Calculated properties

DFT-r2SCAN gives the intermetallic CaMg₂Rh(010) surface (Pnma) (terminated by Mg over CaRh) a surface energy of 0.8 J/m2.
DFT-r2SCAN predicts that the (10-10) surface plane of Rb₂Mo₃O₉(SeO₃) (P6₃) (terminated by O (out of MoO₄) over a half layer of Se, O, MoO₃ (out of MoO₄) and MoO₂) has a surface energy of 0.3 J/m2.
DFT-r2SCAN predicts that the (121) surface plane of LaAlO₃ (lanthanum aluminum oxide) (Imma) (terminated by 2 O over O) has a surface energy of 1.6 J/m2.
DFT-r2SCAN predicts that the hcp Re(10-10) surface (P6₃/mmc) (terminated by Re over Re) has a surface energy of 3.1 J/m2.
DFT-r2SCAN predicts that the (31-1) surface of Y2Mg3Ag2 (C2/m) (ending in Ag over Y) has a surface energy of 1.0 J/m2.
r2SCAN+rVV10 gives the cubic antiperovskite Sr₃SnO(111) surface (terminated by a half layer of O over Sr₃Sn) a surface energy of 1.1 J/m2.
r2SCAN+rVV10 predicts that the In₂Te₂S(010) surface (Imm2) (terminated by InTe over S) has a surface energy of 0.5 J/m2.
r2SCAN+rVV10 predicts that the (100) surface plane of BaSrZnAs₂ (barium strontium zinc arsenide) (Cmc2₁) (terminated by BaSrZnAs₂ over BaSrZnAs₂) has a surface energy of 1.0 J/m2.
DFT-r2SCAN gives the SrGaSbO(10-10) surface (P6₃mc) (terminated by a half layer of Ga₂O₂ over SrSb) a surface energy of 0.5 J/m2.
DFT-r2SCAN gives the (100) surface plane of Cr₃C₂ (chromium carbide) (Cmcm) (terminated by Cr₃C₂ over Cr₃C₂) a surface energy of 3.0 J/m2.
r2SCAN+U predicts that the (001) surface plane of YCrO₃ (yttrium chromium oxide) (Pnma) (terminated by 2 O over O) has a surface energy of 1.8 J/m2.
DFT-r2SCAN predicts that the (21-34) surface of Gd3YO6 (R-3) (ending in GdO2 over Gd) has a surface energy of 1.2 J/m2.
r2SCAN+U gives the (1-10) surface plane of MnSnF₄ (manganese tin fluoride) (P-1) (terminated by a half layer of Sn₂F₂ over F) a surface energy of 0.3 J/m2.
DFT-r2SCAN gives the (110) surface of MgIn8 (I4/mmm) (ending in 3 In over MgIn2) a surface energy of 0.4 J/m2.
DFT-r2SCAN predicts that the (10-1) surface plane of Sr₃IrO₆ (strontium iridium oxide) (P2₁/c) (terminated by O over O) has a surface energy of 1.2 J/m2.
DFT-r2SCAN gives the intermetallic CaPdSn(100) surface (Pnma) (terminated by Ca over Sn) a surface energy of 1.0 J/m2.
DFT-r2SCAN gives the (100) surface of BiPdSe (P213) (ending in BiSe over Pd) a surface energy of 0.5 J/m2.
r2SCAN+rVV10 predicts that the (0001) surface plane of RbYbS₂ (rubidium ytterbium sulfide) (R-3m) (terminated by a half layer of Rb over S) has a surface energy of 0.6 J/m2.
DFT-r2SCAN gives the NaUP₃O₁₁(010) surface (P2₁/c) (terminated by NaO over 2 O) a surface energy of 0.4 J/m2.
r2SCAN+rVV10 gives the (130) surface plane of Y₄InS₂ (yttrium indium sulfide) (Cmcm) (terminated by In over Y) a surface energy of 1.0 J/m2.
DFT-r2SCAN gives the Y₃Ni₄B₄C₃(103) surface (I4/mmm) (terminated by a half layer of Y over Y and Ni) a surface energy of 2.3 J/m2.
r2SCAN+rVV10 gives the (101) surface of KTlBr4 (Pnna) (ending in Br over Tl, Br, Br, Br and K) a surface energy of 0.2 J/m2.
DFT-r2SCAN predicts that the intermetallic Nb₂Co₇(111) surface (Fmmm) (terminated by a half layer of Co over Nb) has a surface energy of 2.6 J/m2.
DFT-r2SCAN gives the KNaGdNbO₅(001) surface (P4/nmm) (terminated by a half layer of K over O) a surface energy of 0.6 J/m2.
DFT-r2SCAN predicts that the (100) surface of Rh2P (Fm-3m) (ending in half a plane of P over 2 Rh) has a surface energy of 2.0 J/m2.
DFT-r2SCAN gives the (101) surface of Hf2Cd (I4/mmm) (ending in half a plane of Cd over Hf) a surface energy of 1.9 J/m2.
DFT-r2SCAN gives the (001) surface of Ca3Al2O6 (I4/mmm) (ending in O over Ca) a surface energy of 1.0 J/m2.
DFT-r2SCAN predicts that the (110) surface of YAg2CuF8 (P-1) (ending in F over F and 2 F) has a surface energy of 0.2 J/m2.
r2SCAN+U predicts that the (102) surface plane of Ba₂CoF₆ (barium cobalt fluoride) (I4/mmm) (terminated by a half layer of F over Ba) has a surface energy of 0.6 J/m2.
DFT-r2SCAN predicts that the (201) surface of YGa6 (P4/nbm) (ending in half a plane of Ga over half a plane of Ga and Ga) has a surface energy of 0.9 J/m2.
r2SCAN+rVV10 gives the rock salt LaBi(111) surface (terminated by a half layer of La over Bi) a surface energy of 1.3 J/m2.
DFT-r2SCAN gives the (0001) surface of ZrTi2C2 (R-3m) (ending in Ti over C) a surface energy of 1.7 J/m2.